Computed values

DFT-r2SCAN gives orthorhombic barium chloride (No. 62) a crystal density of 3.89 g cm⁻³, a signed distance to the hull of all other phases (positive above) of -2876 meV per atom and an E_coh of 4.49 eV atom⁻¹. In the lab, BaCl2 (Pnma) shows a density of 3.888 g/cm³ (orthorhombic C23) and a cohesive energy of 1282 kJ/mol (298 K, standard enthalpy of atomisation). DFT-r2SCAN gives Ti8Cs3O16 (No. 12) (remark: with most of the surface rearranged) a crystal elongation from the Wulff construction of 1.33, a degree of flatness of the equilibrium particle shape of 2.15, a Wulff area fraction of the main facet family of 45 %, a weighted surface energy of the Wulff shape of 0.54 J/m2, a formation energy at a particle size of 5 nm of -3.016 eV atom⁻¹ and an ECS sphericity of 0.78. r2SCAN+rVV10 gives the HfCuCsTe3(011) surface (No. 63) a γ_surf of 0.40 J/m2. DFT-r2SCAN predicts that In17RuMo2SbO36 (P1) has an elastic shear modulus of 69 GPa and a Young's modulus (Y) of 182 GPa. DFT-r2SCAN predicts that AlSi23C23N (No. 6) has a crystal density of 3.22 g cm⁻³, a signed distance to the hull of all other phases (positive above) of 27 meV per atom and an E_coh of 6.38 eV atom⁻¹. DFT-r2SCAN predicts that Ti5CrN6 (No. 12) has a largest atom-resolved magnetic moment of 2.17 Bohr magnetons, a magnetization of 0.00 T, a spin polarization ratio at the Fermi energy (absolute value) of 0.00 % and a min(E_non-FM) − E_FM of -46 meV per magnetic atom. HSE06+D3 gives In3TlP4S16 (No. 81) a calculated E_gap of 2.55 eV. DFT-r2SCAN gives CuSbSe (No. 44) a calculated E_gap of 0.00 eV. r2SCAN+rVV10 predicts that the CuPt2(203) surface (No. 62) has a work function Φ of 5.50 eV. DFT-r2SCAN gives the (10-11) surface of Mn3Co2As5 (P63/mmc) a γ_surf of 1.09 J/m2. DFT-r2SCAN predicts that Ta9Hf7N24 (No. 148) has a ΔH_f of -1.53 eV atom⁻¹. DFT-r2SCAN predicts that LiBiW2O8 (P2/c) has a calculated lowest direct bandgap of 2.68 eV. DFT-r2SCAN predicts that CuZr4C2 (No. 194) has a ΔH_f of -0.55 eV atom⁻¹. HSE06+D3 predicts that AlAgSi2As4 (No. 82) has a calculated lowest direct bandgap of 1.64 eV, a calculated E_g (with SOC) of 1.53 eV, a crystal density of 4.76 g cm⁻³ and a signed distance to the hull of all other phases (positive above) of 52 meV per atom. the study of adsorption in BEEF-vdW (on RPBE's structures) gives the Ga5BeMg3(11-22) surface (No. 150) (slab: large) a BEEF-vdW ensemble spread of the Cl* binding energy of 0.16 eV, a BEEF-vdW ensemble standard deviation of the OH adsorption energy of 0.31 eV and a Bayesian error estimate (BEEF-vdW) for the difference in chlorine and OH adsorption energies of 0.23 eV. DFT-HSE06 gives ZrGaF7 (No. 14) a calculated lowest direct bandgap of 8.19 eV.